First-principles data

Formula  Symmetry  Case  Functional  Remark  Result
MnSn2Te3  Pnma  -  r2SCAN  -  Neel temperature 46 K
lanthanum orthoniobate  I41/a  V_O defect  r²SCAN with HSE06 band edges  -  transition level below conduction band (-1/-2) 0.51 eV
I41md NbAs(001) on P213 RuSi(100)  -  -  r²SCAN+rVV10 with HSE06 band edges  this method failed a lab check: a barrier's change between two metals on one substrate  hole barrier 0.23 eV
Rb3Li2AuF9  P-3m1  -  r2SCAN  -  field gradient Vzz (Au) 33.0 ×10²¹ V/m²; field gradient's asymmetry (Au) 0.01